monoclinic HfO$_{2}$, W$_\text{Hf}$-Sn$_\text{Hf}$ complex, charge +2, atom: Sn with 6 O at 2.01 to 2.16 Å, part of the defect / r2SCAN ΔSCF (remark: such values missed their lab check, which had only other elements) / core-level Sn 3d binding-energy shift (relative to Sn on Hf's site at charge 0) 0.35 eV / initial-state part of the Sn 3d shift (relative to Sn on Hf's site at charge 0) 0.34 eV / final-state (screening) part of the Sn 3d shift (relative to Sn on Hf's site at charge 0) 0.01 eV